First-principles data

At the r2SCAN level, orthorhombic Ba₃WP₄ in Pnma shows a net magnetization of 0.00 Bohr magnetons per atom.